Relaxed structures from a DFT study of an O vacancy near the interface of Al2O3 on In-terminated InAs(001)

They can include metastable forms and reference structures, such as a clean host or a free molecule. Learned potentials proposed many of the starting structures, and made any amorphous part.

A reaction's end (Al62As40H3In48O103, charge +1), relaxed in r2SCAN:
256
Lattice="12.2171 0 0 0 12.2171 0 -0.1269 -0.2775 28.9809" pbc="T T T"
In 3.29 5.445 0.026
O 10.153 10.06 0.018
In 2.704 0.201 0.339
In 8.962 6.132 0.542
In 6.312 8.746 0.517
In 11.951 9.052 0.523
In 6.175 2.996 0.62
In 9.218 11.87 0.639
As 1.397 4.176 1.437
As 4.454 7.309 1.64
As 1.489 10.578 1.774
As 10.749 1.343 1.899
As 4.434 1.479 1.869
As 7.419 10.596 1.999
As 7.584 4.567 2.115
As 10.656 7.392 2.063
In 0.094 5.782 3.239
In 3.02 8.95 3.206
In 2.875 2.992 3.331
In 9.178 2.92 3.38
In 9.071 9.017 3.392
In 0.04 12.048 3.434
In 5.928 6.022 3.471
In 5.913 12.134 3.452
As 1.531 7.412 4.788
As 1.509 1.392 4.934
As 7.591 1.385 4.87
As 4.444 4.42 4.92
As 10.741 4.395 4.889
As 7.547 7.507 4.93
As 4.467 10.46 4.869
As 10.656 10.519 4.885
In 12.185 8.924 6.338
In 6.048 2.897 6.393
In 9.128 5.926 6.35
In 6.048 9.02 6.444
In 3.003 12.021 6.414
In 9.103 12.036 6.391
In 12.166 2.856 6.463
In 2.998 5.976 6.455
As 4.557 1.326 7.92
As 10.616 1.324 7.944
As 1.496 4.391 7.946
As 7.598 4.411 7.91
As 10.653 7.423 7.905
As 1.465 10.475 7.899
As 4.574 7.457 7.975
As 7.594 10.525 7.955
In 3.02 2.846 9.443
In 9.089 2.862 9.447
In 12.162 5.884 9.444
In 9.112 8.938 9.433
In 3.062 9.034 9.434
In 12.154 11.995 9.428
In 6.084 5.891 9.498
In 6.085 12.056 9.483
As 1.559 7.419 10.861
As 1.467 1.311 10.957
As 7.592 1.363 11.031
As 4.563 4.307 11.004
As 10.689 4.297 10.978
As 7.619 7.42 11.016
As 10.641 10.469 10.957
As 4.525 10.583 11.015
In 0.075 8.953 12.344
In 2.953 5.832 12.43
In 9.198 5.845 12.469
In 6.039 8.987 12.473
In 9.133 12.013 12.486
In 3.027 -0.065 12.569
In 5.969 2.731 12.629
In -0.01 2.791 12.566
As 10.932 7.317 13.835
As 4.445 7.422 13.924
As 7.632 4.309 13.989
As 1.466 10.514 13.964
As 7.533 10.57 14.003
As 10.729 1.161 14.144
As 1.588 4.258 14.076
As 4.345 1.422 14.313
H 8.039 7.465 14.652
In 9.373 9.018 14.986
In 6.586 6.425 15.111
In 8.841 2.458 15.352
In 0.079 5.787 15.517
In 2.962 9.063 15.506
In 5.834 11.883 15.647
In 3.776 3.883 15.689
In 12.068 11.658 15.69
O 7.225 1.266 15.999
O 11.042 9.881 16.192
O 4.711 10.043 16.161
O 10.938 5.09 16.803
O 6.642 7.751 16.772
O 1.375 6.754 16.994
H 2.99 1.681 17.138
O 3.975 7.504 17.209
Al 5.239 8.707 17.184
O 1.209 0.071 17.257
O 9.627 7.682 17.306
O 8.908 2.674 17.396
O 8.579 9.819 17.416
O 2.483 2.426 17.5
O 1.741 9.588 17.482
O 11.385 1.694 17.744
O 8.099 5.315 17.745
Al 9.739 5.931 17.653
Al 7.185 1.346 17.76
Al 2.909 6.273 17.845
Al 7.969 8.189 17.779
Al 10.516 9.293 17.757
O 5.957 0.064 17.915
Al 0.808 1.585 18.096
Al 1.122 8.107 18.116
Al 1.867 11.099 18.378
O 8.575 0.526 18.532
Al 8.131 3.773 18.512
O 5.828 9.59 18.575
Al 8.705 11.047 18.647
Al 9.928 1.787 18.686
O 6.636 2.793 18.701
O 10.469 10.777 18.799
O 11.788 8.479 18.86
O 3.437 11.421 18.907
O 2.533 4.864 19.005
Al 5.114 11.179 18.966
Al 2.829 3.119 19.177
O 2.344 7.41 19.258
O 9.931 6.02 19.415
O 7.579 7.665 19.421
O 5.44 5.121 19.466
O 1.424 2.183 19.694
O 9.09 3.042 19.845
O 0.812 11.555 19.87
Al 6.292 6.495 19.957
O 8.037 10.222 19.998
Al 5.76 3.529 20.068
O 4.186 2.632 20.173
O 11.469 3.504 20.222
Al 11.224 11.555 20.171
O 10.618 0.98 20.287
O 0.159 6.25 20.31
O 5.212 7.848 20.322
Al 6.543 9.185 20.269
Al 11.031 5.119 20.435
Al 1.808 5.651 20.515
Al 3.495 7.922 20.521
Al 11.555 7.885 20.564
Al 8.954 6.707 20.776
O 5.534 10.746 20.756
O 9.834 8.22 20.994
Al 0.515 2.804 21.214
O 2.951 9.429 21.221
Al 10.036 2.41 21.284
O 7.392 6.108 21.29
Al 1.609 -0.081 21.404
O 3.022 6.517 21.474
Al 8.925 9.778 21.484
O 10.618 10.577 21.532
O 3.358 0.042 21.616
O 6.681 3.602 21.582
O 1.562 4.233 21.631
O 5.943 1.092 21.658
Al 4.225 1.62 21.708
O 10.065 5.615 21.82
O 0.275 8.317 21.943
Al 4.108 10.61 21.95
O 7.325 8.85 21.982
O 1.002 1.351 22.148
Al 6.612 11.767 22.285
O 8.808 1.771 22.427
O 8.3 11.233 22.358
Al 1.654 9.344 22.502
O 0.862 10.939 22.453
Al 7.073 2.2 22.607
O 11.29 2.797 22.554
Al 7.03 5.181 22.747
O 3.853 2.68 22.996
O 5.215 5.192 22.974
Al 3.962 6.432 22.959
O 4.785 7.944 23.101
Al 11.445 10.79 23.104
O 5.387 10.929 23.188
Al 1.38 4.621 23.405
Al 6.487 8.183 23.419
Al 9.002 0.247 23.492
O 10.881 0.227 23.543
O 8.487 4.47 23.508
O 0.017 5.685 23.455
Al -0.025 1.608 23.63
Al 10.302 5.26 23.598
O 3.041 10.389 23.596
O 7.159 0.622 23.793
Al -0.009 7.528 23.81
O 1.787 8.238 23.833
Al 4.792 3.759 23.934
O 2.771 5.59 24.042
O 7.156 6.642 24.016
O 6.399 2.935 24.172
O 11.529 9.405 24.183
O 1.007 3.156 24.293
O 10.387 6.924 24.3
Al 4.279 11.325 24.461
O 4.507 0.709 25.045
O 6.556 9.101 24.998
O 8.937 11.36 24.965
Al 8.334 3.668 25.089
Al 2.688 9.186 25.064
O 0.729 0.878 25.223
O 10.102 4.18 25.242
Al 6.51 1.311 25.347
O 4.521 4.579 25.543
Al 7.495 10.482 25.566
Al 3.373 5.96 25.72
O 0.349 7.549 25.686
Al 7.315 6.444 25.814
O 3.593 7.755 25.751
O 4.214 10.177 25.802
O 8.203 2.04 25.868
Al 1.325 2.471 25.883
Al 12.005 9.308 25.926
Al 10.45 6.978 26.05
O 1.461 10.151 26.014
O 7.274 4.658 26.158
Al 5.206 8.458 26.231
O 6.458 11.764 26.226
O 11.414 10.962 26.411
Al 0.729 11.789 26.431
O 8.75 7.153 26.514
Al 4.11 1.431 26.617
O 5.862 6.903 26.635
Al 9.728 11.199 26.568
O 5.656 2.288 26.678
O 2.799 2.459 26.708
Al 5.678 4.085 26.78
Al 10.911 4.054 26.803
O 0.177 3.134 27.003
O 11.389 5.74 27.029
O 10.738 8.498 26.957
O 8.44 9.999 26.957
O 2.275 5.662 27.058
Al 5.117 11.017 27.133
Al 0.749 6.617 27.167
Al 8.737 1.82 27.588
O 4.048 0.02 27.734
O 9.537 0.255 27.704
Al 9.113 8.614 27.808
O 5.511 9.441 27.754
O 10.054 2.95 27.89
O 0.993 0.395 27.991
H 9.085 5.072 28.036
O 5.028 4.267 28.405
O 0.954 7.621 28.523
O 7.543 1.6 28.807
In 11.934 2.076 28.807
O 8.04 7.759 28.966

A reaction's end (Al62As40H3In48O103, charge +1), relaxed in HSE06:
256
Lattice="12.2171 0 0 0 12.2171 0 -0.1269 -0.2775 28.9809" pbc="T T T"
In 3.285 5.464 0.027
In 2.678 0.171 0.322
In 6.319 8.76 0.496
In 11.947 9.018 0.543
In 6.144 3.016 0.63
In 8.957 6.138 0.565
In 9.278 11.792 0.647
As 1.405 4.187 1.461
As 4.47 7.322 1.649
As 1.475 10.568 1.794
As 10.752 1.323 1.902
As 4.411 1.469 1.861
As 7.438 10.581 2.005
As 7.571 4.573 2.127
As 10.638 7.397 2.102
In 0.094 5.786 3.25
In 3.027 8.955 3.211
In 2.881 2.991 3.334
In 9.171 2.913 3.366
In 9.065 9.02 3.434
In 0.044 12.052 3.448
In 5.918 12.141 3.428
In 5.933 6.039 3.482
As 1.53 7.423 4.796
As 1.511 1.402 4.944
As 7.585 1.389 4.869
As 4.444 4.433 4.923
As 10.734 4.391 4.886
As 4.477 10.475 4.867
As 10.655 10.534 4.907
As 7.54 7.513 4.962
In -0.028 8.936 6.345
In 6.048 2.913 6.385
In 9.139 5.931 6.351
In 3.012 12.035 6.41
In 9.101 12.057 6.4
In 12.166 2.867 6.462
In 2.999 5.988 6.454
In 6.045 9.044 6.456
As 4.558 1.348 7.921
As 1.494 4.406 7.948
As 7.599 4.426 7.905
As 10.657 7.436 7.912
As 1.467 10.498 7.9
As 10.616 1.347 7.955
As 4.561 7.485 7.981
As 7.595 10.547 7.969
In 3.017 2.861 9.44
In 9.088 2.89 9.446
In 12.169 5.901 9.445
In 9.121 8.96 9.434
In 3.049 9.06 9.441
In 12.153 12.011 9.426
In 6.098 5.931 9.475
In 6.088 12.091 9.483
As 1.551 7.439 10.873
As 1.463 1.333 10.965
As 7.595 1.397 11.036
As 4.577 4.336 10.976
As 10.675 4.335 10.984
As 7.622 7.447 11.015
As 10.649 10.491 10.966
As 4.524 10.618 11.01
In 3.04 5.905 12.4
In 0.07 8.968 12.363
In 12.142 2.771 12.542
In 9.195 5.885 12.488
In 6.037 9.019 12.458
In 9.141 12.047 12.481
In 3.004 -0.065 12.565
In 6.027 2.843 12.612
As 10.868 7.407 13.875
As 4.44 7.492 13.927
As 1.447 4.422 13.956
As 7.66 4.354 14.04
As 1.493 10.501 13.979
As 7.503 10.633 13.98
As 10.727 1.165 14.171
As 4.446 1.416 14.254
H 8.007 7.553 14.542
In 6.597 6.518 15.043
In 9.343 9.151 15.038
In 8.855 2.479 15.397
In 3.113 3.299 15.58
In 0.027 5.905 15.551
In 2.967 9.091 15.594
In 12.104 11.647 15.695
In 5.867 11.895 15.726
O 7.242 1.285 16.024
O 11.038 9.911 16.213
O 4.75 10.066 16.154
H 3.62 4.91 16.583
O 10.942 5.129 16.825
O 6.663 7.757 16.762
O 1.388 6.79 16.969
O 3.943 7.581 17.158
Al 5.264 8.72 17.178
O 1.183 0.067 17.253
O 2.366 2.603 17.398
O 8.933 2.657 17.432
O 9.637 7.698 17.362
O 8.576 9.834 17.385
O 1.738 9.612 17.503
Al 9.762 5.95 17.718
Al 2.949 6.224 17.748
Al 7.25 1.354 17.791
O 11.449 1.792 17.814
O 8.146 5.308 17.808
Al 7.972 8.205 17.8
Al 10.556 9.28 17.781
O 6.02 0.049 17.93
Al 0.907 1.667 17.981
Al 1.176 8.107 18.139
Al 1.863 11.135 18.406
O 8.632 0.519 18.547
Al 8.184 3.769 18.561
O 5.841 9.589 18.572
Al 8.72 11.037 18.648
Al 9.988 1.792 18.747
O 6.695 2.787 18.733
O 10.477 10.751 18.82
O 11.822 8.452 18.856
O 3.456 11.402 18.891
Al 2.89 3.142 19.02
O 2.583 4.893 19.002
Al 5.128 11.179 18.966
O 2.386 7.392 19.247
O 5.489 5.124 19.441
O 7.57 7.668 19.419
O 9.998 6.017 19.471
O 1.555 2.14 19.645
O 9.186 3.085 19.871
O 0.806 11.558 19.898
Al 6.32 6.494 19.969
O 8.042 10.203 19.986
O 4.208 2.646 20.1
Al 5.776 3.537 20.059
Al 11.217 11.557 20.193
O 10.624 0.981 20.339
O 0.194 6.204 20.317
O 5.223 7.843 20.323
Al 6.543 9.175 20.27
O 11.517 3.441 20.454
Al 11.07 5.078 20.5
Al 1.874 5.673 20.485
Al 11.558 7.837 20.547
Al 3.51 7.932 20.526
O 5.522 10.753 20.747
Al 9 6.657 20.85
O 9.843 8.192 21.01
Al 0.761 2.811 21.081
O 2.941 9.437 21.212
O 7.415 6.082 21.297
Al 1.537 -0.032 21.441
Al 10.065 2.428 21.383
O 3.052 6.532 21.48
Al 8.917 9.754 21.48
O 10.588 10.574 21.54
O 3.29 0.093 21.609
O 6.669 3.59 21.584
O 1.67 4.233 21.609
O 5.915 1.089 21.658
Al 4.217 1.649 21.653
O 10.069 5.545 21.854
O 0.273 8.313 21.906
Al 4.064 10.653 21.921
O 7.325 8.825 21.969
O 0.816 1.411 22.136
Al 6.587 11.766 22.282
O 8.75 1.696 22.365
O 8.257 11.189 22.364
Al 1.621 9.352 22.481
O 0.826 10.959 22.469
Al 7.054 2.192 22.617
Al 7.046 5.148 22.757
O 3.811 2.701 22.939
O 10.991 2.989 22.903
O 5.233 5.175 22.991
Al 3.989 6.422 22.959
O 4.801 7.925 23.118
Al 11.407 10.792 23.112
O 5.342 10.939 23.16
Al 1.456 4.6 23.388
O 0.095 5.647 23.399
Al 6.5 8.157 23.407
Al 8.963 0.22 23.471
O 10.829 0.236 23.529
O 8.446 4.358 23.53
Al 10.409 5.006 23.58
O 3.005 10.402 23.58
Al 12.051 1.713 23.669
O 7.136 0.598 23.796
Al -0.008 7.463 23.798
O 1.762 8.242 23.801
Al 4.761 3.739 23.92
O 2.812 5.587 24.046
O 7.181 6.62 23.997
O 6.322 2.872 24.179
O 11.485 9.38 24.157
O 1.035 3.16 24.296
O 10.444 6.761 24.283
Al 4.25 11.31 24.446
O 4.469 0.685 25.049
O 6.542 9.088 24.978
Al 2.638 9.183 25.043
O 8.909 11.343 24.961
Al 8.329 3.646 25.138
O 0.603 0.919 25.249
Al 6.474 1.297 25.341
O 10.063 4.164 25.332
O 4.482 4.525 25.548
Al 7.47 10.468 25.554
Al 3.406 5.968 25.73
O 0.385 7.549 25.672
O 3.548 7.768 25.739
Al 7.28 6.405 25.788
O 4.188 10.16 25.781
O 8.165 2.021 25.895
Al 1.293 2.471 25.893
Al 11.97 9.283 25.889
Al 10.416 6.9 26.014
O 1.416 10.169 25.981
O 7.233 4.629 26.172
Al 5.172 8.45 26.179
O 6.428 11.739 26.22
O 11.369 10.931 26.41
Al 0.664 11.791 26.416
O 5.79 6.868 26.543
O 8.719 7.098 26.494
Al 4.082 1.385 26.623
Al 9.687 11.175 26.56
O 5.619 2.245 26.696
O 2.753 2.38 26.732
Al 5.641 4.035 26.773
Al 10.896 4.048 26.865
O 10.704 8.443 26.887
O 8.414 9.962 26.941
O 0.183 3.156 27.042
O 11.401 5.733 27.035
O 2.299 5.686 27.076
Al 5.091 10.984 27.111
Al 0.75 6.627 27.153
Al 8.711 1.796 27.611
O 4.027 -0.027 27.744
O 9.464 0.205 27.723
O 5.489 9.405 27.726
Al 9.103 8.565 27.756
O 10.066 2.887 27.917
O 0.95 0.361 28
H 9.173 5.05 28.089
O 5.001 4.255 28.403
O 0.934 7.613 28.525
O 7.521 1.663 28.832
In 11.943 2.063 28.815
O 8.025 7.733 28.936
O 10.04 9.721 28.961

A reaction's end (Al62As40H3In48O103, charge +1), relaxed in HSE06:
256
Lattice="12.2171 0 0 0 12.2171 0 -0.1269 -0.2775 28.9809" pbc="T T T"
In 3.314 5.447 0.041
In 2.673 0.15 0.335
In 6.331 8.775 0.502
In 6.157 2.985 0.645
In 8.967 6.146 0.579
In 11.942 9.005 0.562
In 9.285 11.786 0.635
As 1.405 4.2 1.464
As 4.473 7.334 1.644
As 1.459 10.566 1.806
As 10.742 1.328 1.895
As 4.397 1.468 1.861
As 7.441 10.593 1.999
As 7.57 4.58 2.115
As 10.622 7.414 2.128
In 3.02 8.96 3.221
In 2.876 3.001 3.34
In 0.084 5.795 3.263
In 9.166 2.923 3.371
In 5.905 12.146 3.432
In 5.929 6.049 3.481
In 9.056 9.039 3.464
In 0.035 12.066 3.456
As 1.51 7.442 4.8
As 1.499 1.419 4.944
As 7.566 1.406 4.864
As 4.435 4.447 4.925
As 10.715 4.406 4.891
As 4.46 10.49 4.871
As 10.64 10.561 4.922
As 7.521 7.529 4.962
In 6.036 2.924 6.403
In 9.108 5.945 6.361
In 12.169 8.955 6.364
In 2.997 12.059 6.421
In 9.078 12.085 6.414
In 12.156 2.887 6.466
In 2.975 6.004 6.457
In 6.029 9.062 6.46
As 4.531 1.375 7.94
As 7.576 4.446 7.924
As 10.61 7.461 7.914
As 1.451 10.525 7.905
As 10.597 1.38 7.953
As 1.454 4.445 7.954
As 4.554 7.489 7.968
As 7.553 10.586 7.971
In 3.004 2.928 9.446
In 9.069 8.992 9.434
In 3.053 9.075 9.418
In 12.132 12.049 9.43
In 9.088 2.925 9.467
In 6.047 5.928 9.506
In 12.089 5.909 9.464
In 6.051 12.114 9.521
As 1.518 7.461 10.802
As 1.42 1.418 10.941
As 10.599 10.532 10.942
As 7.561 1.461 11.034
As 4.52 4.381 11.042
As 7.582 7.462 11.015
As 4.506 10.594 11.03
As 10.625 4.363 11.063
In 0.047 8.993 12.279
In 2.871 5.92 12.425
In 9.102 -0.114 12.46
In 3.002 0.023 12.481
In 6.017 8.982 12.513
In -0.046 2.838 12.624
In 9.117 5.934 12.558
In 6.038 2.901 12.669
As 10.931 7.401 13.807
As 1.317 10.713 13.839
As 4.294 7.517 13.925
As 7.547 10.599 13.938
As 1.524 4.38 14.125
As 10.642 1.242 14.174
As 4.459 1.363 14.213
As 7.482 4.582 14.172
In 9.378 9.099 14.993
In 8.753 2.617 15.327
In 2.902 9.366 15.292
In 3.556 3.464 15.63
In -0.033 5.893 15.588
In 5.537 5.921 15.627
H 8.412 7.762 15.626
In 5.915 11.844 15.645
In 11.978 11.706 15.711
O 7.22 1.311 15.956
O 4.679 9.994 16.136
O 11.047 9.887 16.238
O 6.5 7.611 16.677
O 10.912 5.134 16.918
O 1.315 6.853 17.046
O 1.18 0.137 17.181
Al 5.154 8.616 17.16
O 4.115 7.171 17.281
O 8.545 9.802 17.345
O 2.437 2.721 17.359
O 8.93 2.652 17.393
O 1.816 9.694 17.443
Al 7.984 8.1 17.485
O 9.732 7.669 17.626
Al 7.298 1.316 17.705
O 11.484 1.865 17.78
Al 10.515 9.273 17.808
O 6.109 -0.034 17.875
Al 0.952 1.758 17.872
Al 9.77 5.941 17.877
Al 2.772 6.34 17.923
O 8.113 5.313 17.991
Al 1.157 8.261 18.121
Al 1.885 11.228 18.34
H 5.573 4.965 18.403
O 8.676 0.503 18.479
Al 8.233 3.709 18.583
O 5.597 9.542 18.573
Al 8.676 11.012 18.589
Al 10.024 1.762 18.704
O 6.711 2.732 18.692
O 10.439 10.758 18.802
O 11.862 8.559 18.928
Al 5.092 11.201 18.917
O 3.448 11.602 18.859
Al 2.898 3.162 19.004
O 2.616 4.942 19.05
O 7.487 7.775 19.2
O 2.361 7.527 19.267
O 5.622 5.036 19.366
O 1.56 2.167 19.589
O 9.994 5.923 19.631
O 9.222 3.02 19.862
Al 6.478 6.535 19.869
O 0.817 11.553 19.853
O 8.013 10.229 19.961
O 4.195 2.668 20.113
Al 5.837 3.309 20.082
Al 6.537 9.166 20.152
Al 11.225 11.527 20.157
O 10.679 0.963 20.304
O 0.204 6.21 20.375
O 5.262 7.73 20.351
O 11.536 3.411 20.524
Al 3.559 7.949 20.527
Al 11.126 5.046 20.605
Al 1.868 5.67 20.573
Al 11.598 7.889 20.573
O 5.53 10.8 20.698
Al 0.811 2.78 21.058
Al 9.117 6.569 21.06
O 9.87 8.144 21.084
O 7.47 6.049 21.238
O 3.013 9.463 21.201
Al 1.547 -0.04 21.392
Al 10.113 2.381 21.374
Al 8.89 9.749 21.443
O 6.67 3.617 21.539
O 3.078 6.546 21.486
O 10.589 10.546 21.512
O 3.294 0.131 21.615
O 1.702 4.208 21.602
O 5.909 1.207 21.694
Al 4.19 1.695 21.726
O 0.335 8.318 21.925
O 7.34 8.777 21.897
Al 4.113 10.713 21.877
O 10.118 5.411 22.017
O 0.838 1.401 22.123
O 8.794 1.639 22.303
Al 6.615 11.878 22.278
O 0.844 10.953 22.419
O 8.243 11.168 22.361
Al 1.694 9.378 22.475
Al 7.006 5.103 22.708
Al 7.173 2.348 22.751
O 3.634 2.805 22.922
O 11.031 2.994 22.982
O 5.233 5.149 22.997
Al 4.021 6.434 22.975
Al 11.434 10.763 23.076
O 5.361 11.017 23.134
O 4.856 7.91 23.169
Al 8.998 0.195 23.441
Al 1.652 4.512 23.416
O 0.301 5.611 23.423
Al 6.566 8.121 23.354
O 10.868 0.213 23.499
O 8.094 3.942 23.51
Al 10.796 4.95 23.64
O 3.011 10.413 23.56
Al 12.095 1.677 23.683
O 7.211 0.638 23.803
Al 0.126 7.476 23.823
O 1.857 8.227 23.762
O 7.286 6.552 23.901
Al 4.663 3.74 23.955
O 2.934 5.571 24.097
O 6.056 2.709 24.207
O 11.552 9.382 24.154
O 1.088 3.133 24.33
O 10.625 6.725 24.273
Al 4.248 11.309 24.424
O 6.605 9.04 24.93
O 8.949 11.317 24.936
O 4.415 0.658 25.081
Al 2.623 9.189 25.058
Al 8.366 3.623 25.195
O 0.6 0.911 25.268
Al 6.424 1.27 25.328
O 10.063 4.231 25.279
Al 7.497 10.448 25.508
O 4.462 4.425 25.61
Al 7.247 6.349 25.706
O 0.519 7.619 25.682
O 4.232 10.143 25.736
Al 3.618 6.018 25.813
O 3.503 7.82 25.788
O 8.14 2.018 25.915
Al 1.313 2.446 25.933
Al 11.989 9.281 25.896
Al 10.393 6.87 25.985
O 1.436 10.203 25.982
Al 5.162 8.459 26.076
O 7.226 4.599 26.173
O 6.433 11.703 26.171
O 5.631 6.762 26.263
O 8.68 7.062 26.404
O 11.379 10.908 26.439
Al 0.664 11.789 26.44
Al 9.695 11.162 26.55
Al 4.075 1.322 26.677
O 5.627 2.149 26.778
O 2.742 2.311 26.82
Al 5.649 3.929 26.784
O 10.685 8.408 26.83
Al 10.909 4.069 26.854
O 11.469 5.739 26.949
O 8.417 9.952 26.914
O 0.18 3.159 27.039
O 2.401 5.72 27.098
Al 0.831 6.643 27.131
Al 5.121 10.932 27.092
Al 8.707 1.779 27.618
O 9.47 0.195 27.707
Al 9.103 8.56 27.731
O 5.543 9.332 27.655
O 4.042 -0.114 27.767
O 10.048 2.901 27.861
O 0.94 0.359 28.019
H 9.318 5.128 28.091
O 5.043 4.241 28.411
O 0.915 7.601 28.533
In 11.949 2.078 28.829
O 7.559 1.637 28.877
O 7.998 7.697 28.858
O 10.034 9.697 28.931
